the gas-phase electron-impact dissociative ionization e + AsOBr$_{2}$ → AsOBr⁺ + Br + 2e was studied in CCSD(T)//ωB97X-D3(BJ) (remark: not checked against measurements), where its minimum energy thermochemically required for the reaction at 0 K equals 11.26 eV.

Within CCSD(T)//ωB97X-D3(BJ), the gas-phase dissociative ionization e⁻ + AlHEt2 → AlHEt⁺ + C2H5 + 2 e⁻ (remark: not checked against measurements) is found to have a minimum energy thermochemically required for the reaction at 0 K of 9.79 eV.

the gas-phase dissociative ionization e⁻ + RhCp(C2H4)2 → RhCp(C2H4)⁺ + C2H4 + 2 e⁻ was studied in B2GP-PLYP-D3(BJ)//ωB97X-D3(BJ) (remark: not checked against measurements), where its minimum energy thermochemically required for the reaction at 0 K equals 8.57 eV.

Within B2GP-PLYP-D3(BJ)//ωB97X-D3(BJ), the dissociative attachment of a free electron to RuHCl (gas phase, products RuCl⁻ and H) (remark: not checked against measurements; a ground state's spin is unsure) is found to have a minimum energy thermochemically required for the reaction at 0 K of 0.90 eV.

the gas-phase dissociative electron attachment e⁻ + AcOtBu → OtBu⁻ + CH3CO (parent molecule: tert-butyl acetate) was studied in r2SCAN-D4//ωB97X-D3(BJ) (remark: not checked against measurements), where its minimum energy thermochemically required for the reaction at 0 K equals 2.28 eV.

Within B2GP-PLYP-D3(BJ)//ωB97X-D3(BJ), the gas-phase dissociative electron attachment e⁻ + InCl(NEt2) → InCl + NEt2⁻ (remark: not checked against measurements) is found to have a minimum energy thermochemically required for the reaction at 0 K of -0.09 eV.

the gas-phase dissociative ionization e⁻ + c-C4H8 → C4H7 (SMILES [CH]1CCC1) + H⁺ + 2 e⁻ (parent molecule: cyclobutane) was studied in B2GP-PLYP-D3(BJ)//ωB97X-D3(BJ) (remark: this method's mean absolute error is over its lab check's limit), where its minimum energy thermochemically required for the reaction at 0 K equals 17.70 eV.

Within r2SCAN-D4//ωB97X-D3(BJ), the gas-phase electron-impact dissociative ionization e + BH(OH) → BH⁺ + OH + 2e (remark: not checked against measurements) is found to have a minimum energy thermochemically required for the reaction at 0 K of 15.33 eV.